Formula, Space group, Case, Theory, Remark, Result
reaction SiH2I2* → SiHI2* + H* on Si-terminated PtSi(011) (axes b < a < c) precovered with 3.8 CH2CHCH2 per nm², -, 1.58 nm² surface supercell, rev-vdW-DF2, "this method missed its lab check on clean surfaces' barriers; the barrier may be too high, as the path starts above the reactants' lowest state; the layer rearranges into a higher form than its reference, and a lower one may exist; it binds differently on the clean surface", "transition-state energy relative to that on the clean surface, both referenced to the gas phase 0.75 eV"
Al6Re, Cmcm, off-center substitutional Cl at the Re site, RPBE, not checked against measurements; a lower pair with a displaced host atom isn't counted; may depend on the cell's size, "formation energy relative to the most stable Cl site in the extreme Al-rich limit, where a native defect has zero formation energy 0.00 eV; formation energy relative to the most stable Cl site in the extreme Re-rich limit, where a native defect has zero formation energy 1.74 eV; E_f − E_f,min for Cl sites at mid-range chemical potentials 0.47 eV"
InGaZnO4, P2/m, "Tc on Ga's site, Ga and Zn ordered in rows, charge 0, spin 2, about Cs symmetry, nucleus: In with 6 O at 2.14 to 2.22 Å, 3.64 Å from the atom with the most spin, mean of 2 alike", r2SCAN on HSE06 geometries, -, NQCC of ¹¹⁵In 149 MHz; spin density integrated over the atom's Voronoi cell 0.005 electrons
amorphous In-Ga oxide (In:Ga = 1:2), -, "In atom (bonded to 5 O and 1 H; to 6 O without the defect; 1.94 Å from the defect) at an O vacancy holding one H (charge +1; as H on metal; the missing O was bonded to 1 In and 2 Ga; nearest metals Ga at 1.7 Å, In at 2.0 Å, Ga at 2.6 Å, Ga at 3.3 Å and In at 3.4 Å)", r2SCAN, "such values missed their lab check, which had only other elements; a learned potential made the glass", indium-115 quadrupolar coupling C_Q -304 MHz; quadrupole asymmetry parameter η 0.30
RuCl(CO)3–Cl bond-breaking step RuCl2(CO)3* → RuCl(CO)3* + Cl* on Al-terminated RuAl(100) with 5.6 CH3 nm⁻² preadsorbed, -, 1.07 nm² surface supercell, harmonic transition-state theory on rev-vdW-DF2, "this method missed its lab check on clean surfaces' barriers; the layer rearranges into a higher form than its reference, and a lower one may exist; may be too fast, as any rise to the separated fragments isn't counted", log10 of the forward rate constant in s⁻¹ at 200 °C 7.5; log10 of the forward rate constant in s⁻¹ at 300 °C 8.4; log10 of the forward rate constant in s⁻¹ at 400 °C 9.0
adsorbed Cu monomer on O-modified Pt(111) (¼ ML O), -, -, RPBE, the same calculation in r2SCAN+rVV10 missed its lab check on metal adatoms; the added element's arrangement is assumed, energy of adsorption from the free atom (negative for stable adsorption) -2.287 eV
amorphous In-Ga-Zn oxide (In:Ga:Zn = 2:3:1), -, "O atom (bonded to 3 Ga; 2.25 Å from the defect) at interstitial H (charge -1; as H on metal; nearest metals Ga at 1.6 Å, Ga at 2.3 Å, Ga at 2.5 Å, Ga at 2.7 Å and Ga at 3.0 Å)", r2SCAN, such values missed their lab check; a learned potential made the glass; usually not the lowest form at this charge, C_Q (e²qQ/h) of ¹⁷O 5.45 MHz; quadrupole asymmetry parameter η 0.53
amorphous In-Ga-Zn oxide (In:Ga:Zn = 1:3:6), -, "O atom (bonded to 1 Ga and 2 Zn; 3.21 Å from the defect) at interstitial H (charge +1; as a hydroxyl; nearest metals Zn at 2.3 Å, Ga at 2.5 Å, Ga at 2.6 Å, Zn at 2.7 Å and Ga at 3.1 Å)", r2SCAN, "not checked against measurements; a learned potential made the glass; without the cell's charged background, about 0.2 eV higher per unit of positive charge; with the core hole its sign may differ", O 1s XPS binding energy shift (initial-state approximation) referenced to the mean of all O sites in the defect-free film -0.29 eV; initial-state O 1s core-level binding energy shift relative to the same atom in the defect-free structure 0.11 eV
amorphous oxide of In and Ga in the atomic ratio 2:1, -, "In atom (bonded to 6 O; 3.22 Å from the defect) at an O vacancy (charge +2; the missing O was bonded to 2 In and 1 Ga; nearest metals Ga at 1.9 Å, In at 2.5 Å, In at 2.8 Å, In at 3.2 Å and In at 3.6 Å)", r2SCAN, "not checked against measurements; a learned potential made the glass; includes a lasting rearrangement of the glass; without the cell's charged background, about 0.2 eV higher per unit of positive charge; with the core hole its sign may differ", In 1s XPS binding energy shift (initial-state approximation) referenced to the mean of all In sites in the defect-free film -0.40 eV; initial-state In 1s core-level binding energy shift relative to the same atom in the defect-free structure -0.15 eV
AlSb (F-43m) with Si on 6.25% of the Sb sites (1.1×10²¹ cm⁻³), -, "periodic array of neutral dopants, at the undoped r2SCAN+rVV10 lattice, no spin-orbit coupling", LAK on r2SCAN geometries, not checked against measurements, "energy separation of the L valley from the lowest conduction band minimum in the undoped crystal 0.216 eV; change with doping in the height of the L valley above the conduction band edge 0.001 eV; height of the zone-center valley above the bottom of the conduction band in the pure host 0.706 eV; change in Γ-valley energy upon doping, measured from the conduction band edge -0.012 eV"
splitting of surface-bound SiHCl3 into adsorbed SiHCl2 and one chlorine adatom on the silicon-terminated (111) face of CoSi2 precovered with 5.4 cobalt atoms per square nanometer, -, 1.12 nm² surface supercell, r2SCAN+rVV10//rev-vdW-DF2, the same calculation in rev-vdW-DF2 missed its lab check on clean surfaces' barriers; may include the slab's own magnetism; the program warned about an electronic state; DFT didn't follow the whole path, transition-state energy relative to the separately adsorbed products 2.06 eV; transition-state energy relative to the gas-phase reactant -0.63 eV
silicon adatom on the molybdenum/silicon-terminated (103) face of MoSi2 (C11b), -, "ideal, unreconstructed surface", RPBE + transition-state theory with r2SCAN vibrations, the same calculation in r2SCAN missed its lab check on pure metals' adatoms; this ideal face wouldn't be stable in equilibrium, log10 of the single-defect diffusivity transverse to [010] in cm² s⁻¹ at 300 °C -9.2
a Si dangling bond (backed by three O) near the interface of SiO2 on Si0.75Ge0.25(110) strained to Si, -, "4.3 Å into the amorphous SiO2 from interface 2, total charge 0, reaction: Si-H + H′2 → Si-H′ + HH′", r2SCAN+rVV10 + transition-state theory with a kT/h prefactor, one path at one site in one model; the same calculation in HSE06 missed its lab check, log10 of the ZPE-corrected forward rate constant in s⁻¹ at 125 °C -19.0; log10 of the ZPE-corrected forward rate constant in s⁻¹ at 400 °C -5.7; log10(k_rev/s⁻¹) with zero-point energy correction at 125 °C -17.8; log10(k_rev/s⁻¹) with zero-point energy correction at 400 °C -5.0
zircon-type ZrSiO4, -, "defect pair of a lanthanum-on-zirconium substitution and a fluorine-on-oxygen substitution, charge +1, spin 1/2, about C1 symmetry, nucleus: O with 1 Si at 1.65 Å and 1 Zr at 2.11 Å, with the most spin", PBEsol on HSE06 geometries, the defect's images may have set the spin's place, a_iso(¹⁷O) -32.8 MHz; anisotropic part b of the ¹⁷O hyperfine interaction (A∥ = a_iso + 2b) -66.7 MHz; oxygen-17 quadrupole coupling constant (QCC) -6.11 MHz; spin density integrated over the atom's Voronoi cell 0.420 electrons
"Si0.5Ge0.5(100)-(2×1), with one H on each dimer atom, after adsorbing 13.1 O per nm²", -, 1.23 nm² cell, r2SCAN+rVV10, "a rebuilt layer, which a real surface needn't reach; one random arrangement of the alloy", "mean Bader charge on the unmodified surface, lifted Si bonded to 2 added O 0.09 e; mean Bader charge after the modification, lifted surface Si bonded to 2 O of the added atoms 2.60 e; average pre-modification Si–Ge bond distance over the unbroken backbonds of lifted surface Si coordinated to 2 added O 2.400 Å; ⟨d(Si–Ge)⟩ after modification (unbroken back bonds, lifted surface Si bound to 2 added O) 2.368 Å"
monoclinic ZrO2, -, "palladium-on-zirconium substitution, spin-polarized, total moment 0 μB at charge state 0 and 1 μB at charge state -1", HSE06 + one-dimensional multiphonon theory, "from an extrapolated curve; such values missed their lab check badly, and real capture can be far faster", "σ_n(T = 300 K) for direct multiphonon capture of an electron at a defect of charge 0 6.7e-21 cm²; σ_n(T = 150 K) for direct multiphonon capture of an electron at a defect of charge 0 1.9e-21 cm²; σ_n(T = 450 K) for direct multiphonon capture of an electron at a defect of charge 0 3.7e-20 cm²; electron capture coefficient C_n at 300 K by direct multiphonon capture, initial charge state 0 4.5e-14 cm³/s; local Arrhenius activation energy of the electron-capture cross-section σ_n at about 300 K, trap charge 0 before capture 0.09 eV"
the aqueous cleavage of the Si-N bond of Si(NH2)2(OH)-NH2 (a cluster model of silicon nitride) by F⁻ with NH4⁺, -, "3 further explicit waters, etchant at 1 mol/L, its parts already together, associative path", ωB97M-V/C-PCM//B3LYP-D4, this method missed its lab check; the change with temperature is unreliable; ωB97M-V's Si-N barriers are far below those from measured etch rates, per-bond log10 TST rate (rate in s⁻¹) for 1 M preassociated etchant at T = 80 °C 5.7
thermal atomic layer deposition of nickel on Ni(111) from bis(ethylcyclopentadienyl)nickel and then N2H4, -, "doses: 10 Pa for 2 s then 100 Pa for 10 s, with 5 s purges", a mean-field microkinetic model on rev-vdW-DF2 (worse than guessing on published processes), "this model missed its lab check; the model has no sink for the precursor's carbon, so any that stays limits growth; saturation is unsure, as dense layers rebuild the surface; rests on which adsorbates are assumed to crowd each other; the precursor may go on decomposing, so the real window may end far lower; the film may be impure", onset temperature of the ALD window in a scan from 50 to 400 °C 350 °C
α-cristobalite SiO2(101) surface with 4.9 single silanol groups per nm², -, "band of the antisymmetric Si-O stretch of O bonded to Mg and two Si (mixed with the bend of OH bonded to Si; 2 modes per cell) at the reacting site before the step Mg-O-H* + HfCl4 → Mg-O-HfCl3* + HCl (earlier: MgCp2 binds at O-H and loses Cp as CpH, then H2O replaces the grafted group's Cp with OH, releasing CpH), 1.6 nm² supercell", r2SCAN+rVV10, "other bonds also changed, which the equation doesn't show", mean internuclear distance r of the bonds taking part in the stretch 1.658 Å; axial component of the bond's Cartesian interatomic force constant 19.6 eV/Å²; relative contribution of the named vibration to the band 36 %
the reactant complex of the gas-phase reaction MoH2Cp2 + Si(OOH)(OSiH3)3 → MoH(OOSi(OSiH3)3)Cp2 + H2, -, singlet; second reactant: a molecular model of a hydroperoxide; surface modeled: silica, r2SCAN-D4//ωB97X-D3(BJ), not checked against measurements, enthalpy at 298 K with respect to the infinitely separated reactants -54.2 kJ/mol
amorphous oxide of In and Zn in the atomic ratio 1:3, -, "Zn atom (bonded to 4 O at 1.96 to 2.09 Å), quenched sample no. 5, free of defects", HSE06 on r2SCAN geometries, such values missed their lab check; a learned potential made the glass, C_Q (e²qQ/h) of ⁶⁷Zn 18.9 MHz
"amorphous mixed oxide of indium, gallium and zinc in the atomic proportions 1:1:4", -, "In atom (with a share of the trapped electrons; neighbours O at 2.04, 2.10 and 2.16 Å; nearest metal In at 2.77 Å; 2.69 Å from the defect) at interstitial H (charge -1; as a hydroxyl; nearest metals Zn at 2.5 Å, Zn at 2.5 Å, In at 2.7 Å, Zn at 2.7 Å and Zn at 2.8 Å)", r2SCAN, "a learned potential made the glass; metals trap two of the electrons, and in HSE06 such forms are almost never as stable as charge +1; includes a lasting rearrangement of the glass", defect-induced increase in the s-electron population of the atom's sphere 0.14
NiSi2, Fm-3m, palladium-on-silicon substitution, RPBE on r2SCAN geometries, not checked against measurements; may not be converged with the cell's size, solution energy of Pd relative to bulk Pd and bulk Si -0.75 eV
hydroxylated anatase TiO2(001) at a terminal OH coverage of 4.7 nm⁻², -, "surface O atom (bonded to 2 H and Ti; donating 2 H bonds to Cl; 0.4 Å above the adsorbate-free surface's top heavy atom) beside intact adsorbed TiCl4, 0.78 nm⁻² coverage", r2SCAN ΔSCF on r2SCAN+rVV10 geometries, "its lab check passed, but had no case like this; the real surface's full reconstruction is left out; a bond of the surface opens", "O 1s binding energy (referenced to the vacuum level of the adsorbate-free surface, calibrated to one measured line) 539.85 eV; XPS chemical shift of O 1s from the substrate component 4.19 eV; O 1s core-level shift excluding final-state screening, relative to the same line of the substrate 1.61 eV; final-state contribution to the O 1s core-level shift relative to the substrate peak 2.58 eV"